Computed values

Au4Al (Cmmm), (010) surface, 4.9 Å film; HSE06; calculated energy band gap 0.00 eV; vs experiment: bulk Au4Al (P213): band gap = 0 eV (a metal, no gap)
In6Sn (No. 148), substitutional Cd impurity at the Sn site, sublattice concentration 1/5; PBEsol; near-Fermi-level density of states (DOS, window half-width ≈ 0.4 eV) 0.510 states/eV per atom
C6Ta3Ti2W (No. 2), neutral Ta vacancy (site 1 of 2), 24-atom cell, chemical potentials of the pure elements; PBEsol; formation enthalpy 5.56 eV
Cl2CuLi4N (No. 71); r2SCAN; a 3.618 Å; length of lattice vector b 5.924 Å; unit cell dimension c 11.62 Å; ρ_calc 2.349 g/cm^3; mean distance to the closest neighbouring atom 2.078 Å; minimum nearest-neighbour distance 1.809 Å
AgBa2In7 (No. 115), neutral In vacancy (site 4 of 5), 30-atom cell, chemical potentials of the pure elements; HSE06 (remark: doubtful: it includes the strain energy of another functional's geometry); formation enthalpy 0.90 eV
BCoNSc (No. 129); PBEsol; C33 454.5 GPa; C44 125.2 GPa; νH 0.272; longitudinal wave speed cL in a polycrystal 8.470 km s⁻¹; transverse acoustic velocity vT in polycrystalline form 4.744 km s⁻¹; Debye temperature (elastic) 735.0 K
CaAl2Te4 (P4/nbm), (100) surface, 4.0 Å film; PBEsol; ionization energy 5.52 eV
HgMg3SeTe3 (No. 160); r2SCAN; hole eff. mass (directional harmonic avg.) 0.343 m0; Hill shear modulus 14.46 GPa; E_VRH 38.61 GPa; E_mix (ref. Mg3HgTe4 and Mg3HgSe4, both P-43m) 9.539 meV per atom; νH 0.336; longitudinal wave speed cL in a polycrystal 3.512 km s⁻¹
MoSe8VW2 (No. 25), neutral Se vacancy (site 4 of 4), 24-atom host supercell; HSE06; spin polarisation in the vicinity of the Fermi level 4.75 %; cell spin magnetic moment 1.961 μB; largest single-site spin moment (m_max) 1.461 μB
AgCr2S4 (001) (No. 12), 5.3 Å thin film; r2SCAN; near-Fermi-level density of states (DOS, window half-width ≈ 0.2 eV) 0.366 states/eV per atom; spin polarisation in the vicinity of the Fermi level -53.41 %
Nb3Mo2Ru (Cmmm), (010) surface, 13.5 Å film; PBEsol; electron work function 4.41 eV
Ca4La (11-20) (No. 166), 5.7 Å thin film; PBEsol; electron work function 2.87 eV